DFT (LDA) gives K2RbBi [Fm-3m] (remark: doubtful: the cell and its end members may not have kept one structure) an energy of mixing from Rb3Bi and K3Bi in the Fm-3m structure of -20.61 meV/atom.